When the reaction MoOF4 → MoOF3* + F* (opening one of the surface's Si-O bonds) on amorphous SiO2 with 4.1 OH per nm² (1.45 nm² cell) is calculated with r²SCAN+rVV10 (remark: one patch of a glass that a learned potential made; the slab has a lower form), the dTS(Mo–O) of the bond formed in the reaction is 2.24 Å, the dTS(F–Si) of the bond formed in the reaction is 1.94 Å, the Mo–F separation at the saddle point for the bond that breaks is 1.99 Å, the O–Si separation at the saddle point for the bond that breaks is 1.78 Å and the lower bound on the imaginary frequency along the reaction coordinate at the transition state is 58 cm-1.
When the reaction MoO2Cl2 → MoOCl* + O* + Cl* (in which further bonds part too) on clean Mo(110) (surface cell area 1.12 nm²) is calculated with r²SCAN+rVV10 (remark: a structure isn't fully relaxed; other bonds change too), the Mo–O separation at the saddle point for the bond that breaks is 2.66 Å and the lower bound on the imaginary frequency along the reaction coordinate at the transition state is 97 cm-1.
When the reaction MoF6 → MoF5* + F* on amorphous TiO2 with 4.1 OH per nm² (1.46 nm² cell) is calculated with r²SCAN+rVV10 (remark: one patch of a glass that a learned potential made), the dTS(Mo–O) of the bond formed in the reaction is 1.88 Å, the dTS(F–Ti) of the bond formed in the reaction is 1.86 Å, the Mo–F separation at the saddle point for the bond that breaks is 2.64 Å and the lower bound on the imaginary frequency along the reaction coordinate at the transition state is 90 cm-1.